Relaxed structures from a DFT study of these cases:
- a 2-atom Re cluster on α-cristobalite SiO2(101) with 4.9 single silanols per nm²
- a single Re adatom on α-cristobalite SiO2(101) with 4.9 single silanols per nm²
- a 3-atom Re cluster on α-cristobalite SiO2(101) with 4.9 single silanols per nm²
- a 4-atom Re cluster on α-cristobalite SiO2(101) with 4.9 single silanols per nm²
- a 5-atom Re cluster on α-cristobalite SiO2(101) with 4.9 single silanols per nm²
- a 6-atom Re cluster on α-cristobalite SiO2(101) with 4.9 single silanols per nm²

They can include metastable forms and reference structures, such as a clean host or a free molecule. Learned potentials proposed many of the starting structures, and made any amorphous part.

A slab (H16O64ReSi32, net moment 5 μB), relaxed in r2SCAN+rVV10 with the first 40 atoms held:
113
Lattice="12.8567 0 0 -2.0524 12.6918 0 0 0 26.8" pbc="T T F"
H 7.08 2.814 2
H 3.353 5.987 2
H -0.375 9.16 2
H 8.755 12.333 2
H 1.73 0.184 2.474
H 10.859 3.357 2.474
H 7.132 6.53 2.474
H 3.405 9.703 2.474
O 5.86 1.102 3.332
O 2.133 4.275 3.332
O 11.262 7.448 3.332
O 7.535 10.621 3.332
Si 6.589 2.542 3.355
Si 2.862 5.715 3.355
Si -0.866 8.888 3.355
Si 8.264 12.061 3.355
Si 2.254 0.294 3.843
O 9.267 0.518 3.774
Si 11.383 3.467 3.843
O 5.539 3.691 3.774
Si 7.656 6.64 3.843
O 1.812 6.864 3.774
Si 3.929 9.813 3.843
O 10.941 10.037 3.774
O 0 2.816 3.898
O 9.129 5.989 3.898
O 5.402 9.162 3.898
O 1.675 12.335 3.898
Si 5.232 0.017 4.345
O 2.383 1.84 4.29
Si 1.505 3.19 4.345
O 11.512 5.013 4.29
Si 10.634 6.363 4.345
O 7.785 8.186 4.29
Si 6.907 9.536 4.345
O 4.058 11.359 4.29
O 7.806 2.578 4.414
O 4.078 5.75 4.414
O 0.351 8.923 4.414
O 9.48 12.096 4.414
Si 5.377 4.892 4.849
Si 9.106 1.718 4.851
O 10.405 2.677 4.864
O 6.68 5.846 4.865
Si 1.647 8.064 4.852
O 2.953 9.016 4.864
Si 10.782 11.239 4.85
O -0.775 12.197 4.861
O 5.26 0.661 5.823
O 1.536 3.841 5.819
O 10.624 7.004 5.827
O 6.933 10.156 5.834
O 8.92 1.135 6.346
O 5.189 4.306 6.345
O 1.425 7.491 6.345
O 10.61 10.668 6.348
O 0.06 2.192 7.22
O 1.791 11.672 7.249
Si 4.604 0.408 7.271
Si 0.858 3.599 7.257
O 9.189 5.388 7.313
Si 9.984 6.806 7.291
O 5.453 8.54 7.283
Si 6.279 9.935 7.289
O 3.575 1.608 7.609
O -0.154 4.809 7.592
O 8.982 8.014 7.649
O 5.277 11.164 7.603
Si 9.409 1.35 7.875
Si 5.651 4.518 7.878
Si 1.936 7.677 7.87
Si -1.755 10.903 7.874
O 3.404 7.036 8.04
O 10.881 0.746 8.123
O 7.125 3.905 8.142
O -0.289 10.278 8.121
O 9.524 2.927 8.22
O -1.623 12.475 8.223
O 5.778 6.083 8.258
O 2.076 9.239 8.259
O 5.767 0.447 8.396
Si 12.426 1.139 8.357
O 2.016 3.599 8.387
Si 8.671 4.281 8.366
O 11.172 6.81 8.383
Si 4.929 7.458 8.369
O 7.43 9.95 8.421
Si 1.261 10.627 8.378
Si 3.334 2.736 8.748
Si -0.385 5.925 8.745
O 8.359 0.592 8.841
O 4.607 3.736 8.835
O 0.904 6.898 8.845
Si 8.789 9.147 8.808
O 10.041 10.165 8.832
Si 5.039 12.28 8.753
O -0.214 1.823 9.821
O 5.127 8.129 9.834
O 1.487 11.3 9.844
O 8.849 4.874 9.896
O -0.77 5.195 10.149
H 0.68 1.761 10.182
O 2.984 2.031 10.172
H 9.756 5.069 10.181
H 2.385 11.237 10.198
O 4.69 11.568 10.173
H -0.397 4.323 10.319
O 8.703 8.516 10.287
H 3.402 1.187 10.371
H 5.17 10.767 10.406
H 5.529 7.55 10.516
H 7.95 7.952 10.528
Re 7.005 5.536 11.487

A slab (H16O64ReSi32, net moment 5 μB), relaxed in r2SCAN+rVV10 with the first 40 atoms held:
113
Lattice="12.8567 0 0 -2.0524 12.6918 0 0 0 26.8" pbc="T T F"
H 7.08 2.814 2
H 3.353 5.987 2
H -0.375 9.16 2
H 8.755 12.333 2
H 1.73 0.184 2.474
H 10.859 3.357 2.474
H 7.132 6.53 2.474
H 3.405 9.703 2.474
O 5.86 1.102 3.332
O 2.133 4.275 3.332
O 11.262 7.448 3.332
O 7.535 10.621 3.332
Si 6.589 2.542 3.355
Si 2.862 5.715 3.355
Si -0.866 8.888 3.355
Si 8.264 12.061 3.355
Si 2.254 0.294 3.843
O 9.267 0.518 3.774
Si 11.383 3.467 3.843
O 5.539 3.691 3.774
Si 7.656 6.64 3.843
O 1.812 6.864 3.774
Si 3.929 9.813 3.843
O 10.941 10.037 3.774
O 0 2.816 3.898
O 9.129 5.989 3.898
O 5.402 9.162 3.898
O 1.675 12.335 3.898
Si 5.232 0.017 4.345
O 2.383 1.84 4.29
Si 1.505 3.19 4.345
O 11.512 5.013 4.29
Si 10.634 6.363 4.345
O 7.785 8.186 4.29
Si 6.907 9.536 4.345
O 4.058 11.359 4.29
O 7.806 2.578 4.414
O 4.078 5.75 4.414
O 0.351 8.923 4.414
O 9.48 12.096 4.414
Si 10.775 11.237 4.847
Si 9.109 1.72 4.854
O 10.409 2.677 4.864
Si 5.378 4.893 4.857
O 6.68 5.848 4.862
Si 1.65 8.063 4.851
O 2.95 9.024 4.865
O -0.772 12.185 4.868
O 5.208 0.617 5.846
O 1.535 3.847 5.814
O 10.674 7.015 5.817
O 6.936 10.187 5.82
O 1.461 7.477 6.345
O 10.526 10.657 6.332
O 8.949 1.154 6.36
O 5.202 4.334 6.363
O 0.186 2.127 7.247
O 9.238 5.328 7.212
O 5.475 8.527 7.219
Si 4.621 0.453 7.34
Si 0.9 3.582 7.267
Si 10.01 6.749 7.256
Si 6.28 9.931 7.266
O 1.776 11.734 7.462
O -0.167 4.75 7.605
O 8.979 7.943 7.596
O 5.273 11.141 7.626
O 3.632 1.675 7.683
Si 11.054 10.825 7.849
Si 9.466 1.369 7.884
Si 5.698 4.556 7.893
Si 1.947 7.665 7.877
O -0.336 10.157 7.973
O 10.944 0.771 8.115
O 7.17 3.935 8.119
O 3.429 7.076 8.104
O 9.553 2.932 8.271
O 5.83 6.127 8.257
O 2.045 9.231 8.271
O -1.628 12.376 8.256
O 5.858 0.495 8.381
Si 12.501 1.095 8.381
O 2.067 3.672 8.374
Si 8.715 4.307 8.365
O 11.172 6.768 8.382
Si 4.966 7.485 8.359
O 7.443 9.932 8.388
Si 1.164 10.574 8.393
Si -0.378 5.885 8.743
Si 5.099 12.296 8.746
O 8.441 0.564 8.842
Si 3.374 2.818 8.817
O 0.907 6.868 8.826
Si 8.754 9.056 8.752
O 10.032 10.047 8.836
O 4.657 3.806 8.869
O -0.115 1.756 9.846
O 8.937 5.02 9.816
O 5.154 8.197 9.816
O 1.209 11.129 9.939
H 0.799 1.754 10.172
O 2.969 2.19 10.245
H 9.832 4.953 10.178
O -0.741 5.193 10.171
H 6.038 8.135 10.202
O 8.414 8.326 10.165
O 4.805 11.606 10.203
H 8.724 7.421 10.281
H 4.932 10.652 10.286
H -0.304 4.365 10.396
H 0.766 10.58 10.595
H 3.626 1.588 10.716
Re 2.802 12.44 11.664

A slab (H16O64ReSi32, net moment 5 μB), relaxed in r2SCAN+rVV10 with the first 40 atoms held:
113
Lattice="12.8567 0 0 -2.0524 12.6918 0 0 0 26.8" pbc="T T F"
H 7.08 2.814 2
H 3.353 5.987 2
H -0.375 9.16 2
H 8.755 12.333 2
H 1.73 0.184 2.474
H 10.859 3.357 2.474
H 7.132 6.53 2.474
H 3.405 9.703 2.474
O 5.86 1.102 3.332
O 2.133 4.275 3.332
O 11.262 7.448 3.332
O 7.535 10.621 3.332
Si 6.589 2.542 3.355
Si 2.862 5.715 3.355
Si -0.866 8.888 3.355
Si 8.264 12.061 3.355
Si 2.254 0.294 3.843
O 9.267 0.518 3.774
Si 11.383 3.467 3.843
O 5.539 3.691 3.774
Si 7.656 6.64 3.843
O 1.812 6.864 3.774
Si 3.929 9.813 3.843
O 10.941 10.037 3.774
O 0 2.816 3.898
O 9.129 5.989 3.898
O 5.402 9.162 3.898
O 1.675 12.335 3.898
Si 5.232 0.017 4.345
O 2.383 1.84 4.29
Si 1.505 3.19 4.345
O 11.512 5.013 4.29
Si 10.634 6.363 4.345
O 7.785 8.186 4.29
Si 6.907 9.536 4.345
O 4.058 11.359 4.29
O 7.806 2.578 4.414
O 4.078 5.75 4.414
O 0.351 8.923 4.414
O 9.48 12.096 4.414
Si 9.107 1.72 4.85
O 10.408 2.677 4.865
Si 5.378 4.891 4.853
O 6.679 5.849 4.864
Si 1.65 8.064 4.852
O 2.952 9.021 4.865
Si 10.781 11.238 4.852
O -0.775 12.195 4.865
O 5.247 0.663 5.822
O 1.517 3.832 5.826
O 10.662 7.012 5.821
O 6.896 10.178 5.829
O 8.933 1.139 6.348
O 5.196 4.298 6.344
O 1.454 7.48 6.345
O 10.597 10.658 6.35
O 9.172 5.383 7.238
Si 4.569 0.439 7.265
O 0.049 2.203 7.268
Si 0.846 3.614 7.272
Si 9.977 6.786 7.258
O 5.447 8.566 7.31
Si 6.239 9.977 7.289
O 1.725 11.718 7.256
O 3.559 1.659 7.587
O -0.162 4.833 7.599
O 8.972 8.009 7.578
O 5.256 11.209 7.641
Si 9.407 1.389 7.876
Si 5.672 4.537 7.876
Si 1.942 7.704 7.875
Si 11.083 10.885 7.879
O 7.141 3.92 8.141
O 3.401 7.068 8.118
O -0.311 10.265 8.14
O 10.863 0.753 8.168
O 9.545 2.962 8.209
O 5.798 6.11 8.205
O 2.076 9.275 8.219
O -1.657 12.455 8.232
O 5.723 0.467 8.396
Si 12.416 1.135 8.392
O 2.007 3.636 8.4
Si 8.685 4.32 8.368
O 11.128 6.804 8.397
Si 4.94 7.467 8.398
O 7.433 9.997 8.388
Si 1.239 10.645 8.379
Si 3.337 2.778 8.742
Si -0.396 5.956 8.747
Si 8.748 9.122 8.73
O 8.339 0.654 8.843
O 4.611 3.77 8.831
O 0.875 6.951 8.835
O 10.02 10.12 8.837
Si 5.013 12.343 8.781
O 8.923 4.974 9.84
O -0.21 1.773 9.871
O 5.104 8.048 9.899
O 1.471 11.288 9.855
H 0.694 1.724 10.212
O 2.988 2.062 10.163
H 9.829 4.925 10.176
O -0.754 5.251 10.171
H 6 8.166 10.237
O 8.406 8.418 10.159
H 2.357 11.194 10.229
O 4.69 11.703 10.234
H 3.48 1.271 10.405
H -0.244 4.482 10.441
H 8.839 7.584 10.374
H 5.459 11.444 10.78
Re 8.074 11.67 11.368

A slab (H16O64ReSi32, net moment 5 μB), relaxed in r2SCAN+rVV10 with the first 40 atoms held:
113
Lattice="12.8567 0 0 -2.0524 12.6918 0 0 0 26.8" pbc="T T F"
H 7.08 2.814 2
H 3.353 5.987 2
H -0.375 9.16 2
H 8.755 12.333 2
H 1.73 0.184 2.474
H 10.859 3.357 2.474
H 7.132 6.53 2.474
H 3.405 9.703 2.474
O 5.86 1.102 3.332
O 2.133 4.275 3.332
O 11.262 7.448 3.332
O 7.535 10.621 3.332
Si 6.589 2.542 3.355
Si 2.862 5.715 3.355
Si -0.866 8.888 3.355
Si 8.264 12.061 3.355
Si 2.254 0.294 3.843
O 9.267 0.518 3.774
Si 11.383 3.467 3.843
O 5.539 3.691 3.774
Si 7.656 6.64 3.843
O 1.812 6.864 3.774
Si 3.929 9.813 3.843
O 10.941 10.037 3.774
O 0 2.816 3.898
O 9.129 5.989 3.898
O 5.402 9.162 3.898
O 1.675 12.335 3.898
Si 5.232 0.017 4.345
O 2.383 1.84 4.29
Si 1.505 3.19 4.345
O 11.512 5.013 4.29
Si 10.634 6.363 4.345
O 7.785 8.186 4.29
Si 6.907 9.536 4.345
O 4.058 11.359 4.29
O 7.806 2.578 4.414
O 4.078 5.75 4.414
O 0.351 8.923 4.414
O 9.48 12.096 4.414
Si 10.783 11.24 4.85
Si 9.105 1.717 4.85
O 10.405 2.677 4.864
Si 5.378 4.893 4.851
O 6.681 5.846 4.866
Si 1.647 8.064 4.853
O 2.953 9.016 4.864
O -0.775 12.198 4.861
O 5.259 0.661 5.823
O 1.537 3.842 5.818
O 10.62 7.006 5.826
O 6.935 10.153 5.835
O 8.918 1.129 6.344
O 1.418 7.494 6.346
O 10.613 10.668 6.347
O 5.195 4.314 6.351
O 0.052 2.194 7.211
O 1.787 11.669 7.243
Si 4.602 0.405 7.269
Si 0.855 3.599 7.253
O 9.185 5.386 7.305
Si 9.978 6.807 7.29
O 5.453 8.526 7.272
Si 6.275 9.923 7.288
O 3.573 1.604 7.606
O -0.156 4.81 7.586
O 5.269 11.152 7.598
O 8.977 8.013 7.656
Si 9.403 1.341 7.874
Si 5.646 4.522 7.889
Si 1.925 7.679 7.874
Si -1.76 10.909 7.875
O 3.394 7.041 8.041
O 10.878 0.745 8.123
O -0.296 10.283 8.131
O 9.515 2.92 8.213
O 7.122 3.917 8.164
O -1.623 12.482 8.219
O 5.765 6.084 8.284
O 2.065 9.24 8.266
O 5.766 0.441 8.392
Si 12.422 1.144 8.353
O 2.012 3.595 8.385
Si 8.675 4.28 8.364
O 11.167 6.808 8.381
Si 4.916 7.463 8.374
O 7.418 9.938 8.427
Si 1.255 10.632 8.381
Si 3.329 2.728 8.747
Si -0.392 5.921 8.743
Si 5.034 12.266 8.75
O 8.355 0.578 8.838
O 4.6 3.73 8.836
O 0.895 6.895 8.847
Si 8.785 9.148 8.816
O 10.027 10.18 8.825
O -0.218 1.834 9.814
O 5.086 8.143 9.839
O 1.489 11.315 9.841
O 8.884 4.873 9.892
O -0.789 5.18 10.14
H 0.679 1.776 10.172
O 2.977 2.017 10.167
H 9.801 5.052 10.162
H 2.389 11.257 10.19
O 4.683 11.548 10.167
H 3.366 1.155 10.347
H -0.421 4.304 10.302
O 8.718 8.531 10.299
H 5.123 10.715 10.37
H 5.645 7.64 10.474
H 8.004 7.907 10.546
Re 7.055 5.641 11.39

A slab (H16O64ReSi32, net moment 5 μB), relaxed in r2SCAN+rVV10 with the first 40 atoms held:
113
Lattice="12.8567 0 0 -2.0524 12.6918 0 0 0 26.8" pbc="T T F"
H 7.08 2.814 2
H 3.353 5.987 2
H -0.375 9.16 2
H 8.755 12.333 2
H 1.73 0.184 2.474
H 10.859 3.357 2.474
H 7.132 6.53 2.474
H 3.405 9.703 2.474
O 5.86 1.102 3.332
O 2.133 4.275 3.332
O 11.262 7.448 3.332
O 7.535 10.621 3.332
Si 6.589 2.542 3.355
Si 2.862 5.715 3.355
Si -0.866 8.888 3.355
Si 8.264 12.061 3.355
Si 2.254 0.294 3.843
O 9.267 0.518 3.774
Si 11.383 3.467 3.843
O 5.539 3.691 3.774
Si 7.656 6.64 3.843
O 1.812 6.864 3.774
Si 3.929 9.813 3.843
O 10.941 10.037 3.774
O 0 2.816 3.898
O 9.129 5.989 3.898
O 5.402 9.162 3.898
O 1.675 12.335 3.898
Si 5.232 0.017 4.345
O 2.383 1.84 4.29
Si 1.505 3.19 4.345
O 11.512 5.013 4.29
Si 10.634 6.363 4.345
O 7.785 8.186 4.29
Si 6.907 9.536 4.345
O 4.058 11.359 4.29
O 7.806 2.578 4.414
O 4.078 5.75 4.414
O 0.351 8.923 4.414
O 9.48 12.096 4.414
Si 9.109 1.723 4.844
O 10.408 2.68 4.863
Si 5.378 4.891 4.855
O 6.678 5.849 4.863
Si 1.65 8.065 4.854
O 2.954 9.019 4.864
Si 10.776 11.237 4.851
O -0.775 12.189 4.864
O 5.271 0.628 5.84
O 1.532 3.835 5.823
O 10.661 7.017 5.817
O 6.904 10.169 5.832
O 8.944 1.141 6.34
O 10.533 10.664 6.34
O 5.196 4.311 6.353
O 1.455 7.487 6.35
O 0.11 2.158 7.246
O 9.164 5.383 7.215
Si 4.59 0.387 7.282
Si 0.877 3.585 7.271
Si 9.978 6.782 7.253
O 5.458 8.544 7.304
Si 6.257 9.953 7.29
O 1.715 11.689 7.252
O 3.602 1.625 7.597
O -0.151 4.783 7.612
O 8.974 7.998 7.589
O 5.259 11.175 7.643
Si 9.442 1.404 7.856
Si 5.671 4.521 7.888
Si 1.916 7.703 7.889
Si 11.058 10.85 7.86
O -0.34 10.194 8.008
O 10.893 0.769 8.14
O 7.147 3.92 8.139
O 3.388 7.084 8.136
O 9.563 2.975 8.195
O 5.777 6.093 8.248
O -1.649 12.413 8.242
O 2.04 9.265 8.267
O 5.733 0.38 8.438
Si 12.452 1.11 8.378
O 2.043 3.608 8.392
Si 8.692 4.325 8.354
O 11.133 6.769 8.385
Si 4.93 7.457 8.387
O 7.431 9.979 8.401
Si 1.176 10.632 8.368
Si -0.399 5.914 8.746
O 8.362 0.672 8.81
Si 3.359 2.735 8.751
O 4.628 3.737 8.844
O 0.868 6.913 8.836
Si 8.745 9.104 8.752
O 10.02 10.091 8.846
Si 5.073 12.329 8.761
O -0.17 1.773 9.846
O 8.931 4.987 9.822
O 1.314 11.326 9.821
O 5.112 8.08 9.892
H 0.735 1.73 10.184
O 3.004 1.998 10.158
H 9.841 4.953 10.151
O -0.767 5.207 10.167
H 6.021 8.139 10.224
O 8.375 8.376 10.159
H 3.375 1.12 10.311
O 4.987 11.669 10.263
H -0.331 4.377 10.384
H 8.783 7.526 10.354
H 1.892 10.817 10.473
H 5.772 11.809 10.804
Re 3.748 9.753 11.523

A slab (H16O64ReSi32, net moment 3 μB), relaxed in r2SCAN+rVV10 with the first 40 atoms held:
113
Lattice="12.8567 0 0 -2.0524 12.6918 0 0 0 26.8" pbc="T T F"
H 7.08 2.814 2
H 3.353 5.987 2
H -0.375 9.16 2
H 8.755 12.333 2
H 1.73 0.184 2.474
H 10.859 3.357 2.474
H 7.132 6.53 2.474
H 3.405 9.703 2.474
O 5.86 1.102 3.332
O 2.133 4.275 3.332
O 11.262 7.448 3.332
O 7.535 10.621 3.332
Si 6.589 2.542 3.355
Si 2.862 5.715 3.355
Si -0.866 8.888 3.355
Si 8.264 12.061 3.355
Si 2.254 0.294 3.843
O 9.267 0.518 3.774
Si 11.383 3.467 3.843
O 5.539 3.691 3.774
Si 7.656 6.64 3.843
O 1.812 6.864 3.774
Si 3.929 9.813 3.843
O 10.941 10.037 3.774
O 0 2.816 3.898
O 9.129 5.989 3.898
O 5.402 9.162 3.898
O 1.675 12.335 3.898
Si 5.232 0.017 4.345
O 2.383 1.84 4.29
Si 1.505 3.19 4.345
O 11.512 5.013 4.29
Si 10.634 6.363 4.345
O 7.785 8.186 4.29
Si 6.907 9.536 4.345
O 4.058 11.359 4.29
O 7.806 2.578 4.414
O 4.078 5.75 4.414
O 0.351 8.923 4.414
O 9.48 12.096 4.414
Si 1.655 8.069 4.846
Si 10.78 11.236 4.845
Si 9.106 1.715 4.854
O 10.407 2.674 4.864
Si 5.376 4.893 4.855
O 6.68 5.845 4.863
O 2.952 9.028 4.859
O -0.78 12.198 4.863
O 5.26 0.683 5.812
O 1.494 3.812 5.842
O 10.643 6.985 5.835
O 6.922 10.192 5.817
O 8.945 1.096 6.341
O 1.494 7.496 6.341
O 10.597 10.623 6.328
O 5.156 4.338 6.356
Si 4.542 0.502 7.237
O 5.443 8.568 7.246
O 1.625 11.829 7.217
Si 0.81 3.699 7.295
O 9.111 5.429 7.304
Si 9.959 6.808 7.285
Si 6.234 9.98 7.256
O -0.043 2.311 7.357
O 3.573 1.76 7.526
O -0.085 5 7.607
O 8.976 8.064 7.567
O 5.216 11.198 7.565
Si 9.346 1.372 7.887
Si 5.621 4.575 7.892
Si 1.943 7.824 7.862
Si 11.055 10.897 7.854
O 7.077 3.943 8.135
O 2.105 9.412 8.112
O -1.697 12.494 8.102
O 10.812 0.777 8.247
O 9.438 2.949 8.154
O 5.748 6.143 8.246
O 3.383 7.18 8.194
O -0.334 10.314 8.165
Si 1.212 10.733 8.344
O 5.681 0.471 8.387
Si 12.365 1.14 8.375
Si 8.626 4.319 8.386
O 11.095 6.834 8.433
Si 4.941 7.531 8.396
O 7.389 10.012 8.389
O 1.949 3.636 8.453
Si 3.31 2.802 8.738
Si 8.725 9.163 8.73
Si 4.957 12.3 8.725
O 8.272 0.614 8.829
Si -0.365 6.095 8.803
O 0.823 7.193 8.821
O 9.984 10.18 8.828
O 4.552 3.825 8.855
O 1.472 11.365 9.821
O 8.861 4.894 9.885
O 5.21 8.209 9.852
O -0.05 1.519 9.958
O 2.972 1.981 10.108
O 8.381 8.439 10.146
H 2.382 11.307 10.146
O 4.597 11.559 10.13
H 0.876 1.313 10.194
H 6.117 8.15 10.183
H 3.525 1.226 10.333
H 9.623 4.517 10.348
O -0.429 5.44 10.271
H 5.008 10.706 10.312
H 8.893 7.665 10.402
Re -0.513 3.538 10.464
H 10.942 2.987 11.121

A slab (H16O64ReSi32, net moment 5 μB), relaxed in PBEsol with the first 40 atoms held:
113
Lattice="12.8567 0 0 -2.0524 12.6918 0 0 0 26.8" pbc="T T F"
H 7.08 2.814 2
H 3.353 5.987 2
H -0.375 9.16 2
H 8.755 12.333 2
H 1.73 0.184 2.474
H 10.859 3.357 2.474
H 7.132 6.53 2.474
H 3.405 9.703 2.474
O 5.86 1.102 3.332
O 2.133 4.275 3.332
O 11.262 7.448 3.332
O 7.535 10.621 3.332
Si 6.589 2.542 3.355
Si 2.862 5.715 3.355
Si -0.866 8.888 3.355
Si 8.264 12.061 3.355
Si 2.254 0.294 3.843
O 9.267 0.518 3.774
Si 11.383 3.467 3.843
O 5.539 3.691 3.774
Si 7.656 6.64 3.843
O 1.812 6.864 3.774
Si 3.929 9.813 3.843
O 10.941 10.037 3.774
O 0 2.816 3.898
O 9.129 5.989 3.898
O 5.402 9.162 3.898
O 1.675 12.335 3.898
Si 5.232 0.017 4.345
O 2.383 1.84 4.29
Si 1.505 3.19 4.345
O 11.512 5.013 4.29
Si 10.634 6.363 4.345
O 7.785 8.186 4.29
Si 6.907 9.536 4.345
O 4.058 11.359 4.29
O 7.806 2.578 4.414
O 4.078 5.75 4.414
O 0.351 8.923 4.414
O 9.48 12.096 4.414
Si 9.108 1.716 4.865
O 10.41 2.679 4.881
Si 5.38 4.892 4.868
O 6.688 5.847 4.882
Si 1.649 8.063 4.869
O 2.96 9.016 4.881
Si 10.786 11.241 4.863
O -0.768 12.201 4.877
O 5.266 0.662 5.83
O 1.543 3.845 5.824
O 10.608 6.998 5.84
O 6.936 10.14 5.849
O 8.923 1.13 6.37
O 5.197 4.331 6.386
O 1.415 7.511 6.379
O 10.624 10.688 6.376
O 0.024 2.199 7.211
Si 4.599 0.396 7.277
Si 0.844 3.6 7.258
O 9.157 5.392 7.346
Si 9.963 6.814 7.313
O 5.446 8.508 7.306
Si 6.271 9.912 7.307
O 1.791 11.649 7.25
O 3.551 1.593 7.598
O -0.17 4.821 7.576
O 5.252 11.144 7.596
O 8.969 8.033 7.68
Si 9.388 1.341 7.916
Si 5.622 4.522 7.945
Si 1.903 7.685 7.925
Si -1.764 10.942 7.916
O 3.375 7.043 8.108
O 10.868 0.756 8.2
O 7.102 3.919 8.246
O -0.302 10.312 8.21
O 9.495 2.923 8.268
O -1.619 12.517 8.277
O 5.76 0.454 8.411
Si 12.415 1.18 8.4
O 1.996 3.598 8.404
Si 8.66 4.291 8.426
O 5.741 6.082 8.376
O 11.156 6.823 8.41
Si 4.9 7.476 8.443
O 2.046 9.243 8.351
Si 1.258 10.658 8.437
O 7.405 9.953 8.463
Si 3.301 2.7 8.763
Si -0.416 5.905 8.763
Si 5.014 12.245 8.768
O 8.342 0.558 8.882
O 4.576 3.704 8.881
O 0.875 6.881 8.9
Si 8.78 9.164 8.857
O 10.013 10.216 8.865
O -0.188 1.916 9.845
O 5.076 8.181 9.905
O 1.533 11.391 9.877
O 8.915 4.882 9.961
O 12.007 5.117 10.137
H 0.742 1.868 10.158
O 2.913 1.949 10.166
H -0.525 4.198 10.23
H 9.865 5.038 10.191
H 2.469 11.356 10.174
O 4.623 11.498 10.172
H 3.231 1.031 10.27
H 4.992 10.603 10.31
O 8.728 8.563 10.352
H 5.682 7.684 10.529
H 8.017 7.907 10.607
Re 7.165 5.783 11.389

A slab (H16O64ReSi32, net moment 5 μB), relaxed in rev-vdW-DF2 with the first 40 atoms held:
113
Lattice="12.8567 0 0 -2.0524 12.6918 0 0 0 26.8" pbc="T T F"
H 7.08 2.814 2
H 3.353 5.987 2
H -0.375 9.16 2
H 8.755 12.333 2
H 1.73 0.184 2.474
H 10.859 3.357 2.474
H 7.132 6.53 2.474
H 3.405 9.703 2.474
O 5.86 1.102 3.332
O 2.133 4.275 3.332
O 11.262 7.448 3.332
O 7.535 10.621 3.332
Si 6.589 2.542 3.355
Si 2.862 5.715 3.355
Si -0.866 8.888 3.355
Si 8.264 12.061 3.355
Si 2.254 0.294 3.843
O 9.267 0.518 3.774
Si 11.383 3.467 3.843
O 5.539 3.691 3.774
Si 7.656 6.64 3.843
O 1.812 6.864 3.774
Si 3.929 9.813 3.843
O 10.941 10.037 3.774
O 0 2.816 3.898
O 9.129 5.989 3.898
O 5.402 9.162 3.898
O 1.675 12.335 3.898
Si 5.232 0.017 4.345
O 2.383 1.84 4.29
Si 1.505 3.19 4.345
O 11.512 5.013 4.29
Si 10.634 6.363 4.345
O 7.785 8.186 4.29
Si 6.907 9.536 4.345
O 4.058 11.359 4.29
O 7.806 2.578 4.414
O 4.078 5.75 4.414
O 0.351 8.923 4.414
O 9.48 12.096 4.414
Si 9.106 1.714 4.87
O 10.413 2.678 4.891
Si 5.379 4.888 4.871
O 6.689 5.848 4.893
Si 1.648 8.06 4.873
O 2.962 9.016 4.891
Si 10.784 11.236 4.868
O -0.766 12.199 4.888
O 5.264 0.668 5.833
O 1.543 3.85 5.828
O 10.615 7.012 5.839
O 6.939 10.155 5.849
O 8.908 1.114 6.37
O 5.184 4.3 6.378
O 1.402 7.485 6.374
O 10.608 10.657 6.373
O 0.054 2.18 7.226
Si 4.603 0.4 7.287
Si 0.854 3.598 7.269
O 9.191 5.371 7.339
Si 9.976 6.807 7.315
O 5.458 8.511 7.305
Si 6.276 9.922 7.31
O 1.808 11.642 7.263
O 3.546 1.59 7.62
O -0.177 4.807 7.6
O 5.249 11.149 7.617
O 8.957 8.011 7.691
Si 9.417 1.32 7.907
Si 5.659 4.493 7.926
Si 1.934 7.652 7.908
Si -1.74 10.895 7.905
O 3.405 6.983 8.046
O 10.894 0.692 8.141
O 7.138 3.862 8.183
O -0.277 10.238 8.154
O 9.56 2.903 8.254
O 5.803 6.062 8.33
O 2.107 9.215 8.321
O -1.572 12.474 8.258
O 5.767 0.464 8.425
Si 12.438 1.128 8.386
O 2.01 3.611 8.417
Si 8.69 4.259 8.414
O 11.173 6.834 8.414
Si 4.925 7.433 8.406
Si 1.277 10.61 8.42
O 7.414 9.959 8.47
Si 3.318 2.713 8.782
Si -0.401 5.911 8.781
Si 5.027 12.261 8.788
O 8.368 0.561 8.893
O 4.608 3.704 8.887
O 0.909 6.868 8.905
Si 8.784 9.153 8.86
O 10.039 10.183 8.876
O -0.218 1.833 9.856
O 5.073 8.126 9.883
O 1.497 11.313 9.888
O 8.888 4.844 9.955
H 0.69 1.775 10.218
O 2.942 1.986 10.204
H 9.82 5.001 10.23
O -0.825 5.151 10.176
H 2.41 11.262 10.236
O 4.651 11.53 10.208
H -0.47 4.254 10.319
H 3.305 1.094 10.358
O 8.727 8.551 10.363
H 5.082 10.678 10.4
H 5.494 7.563 10.577
H 8.033 7.905 10.621
Re 7.093 5.615 11.641
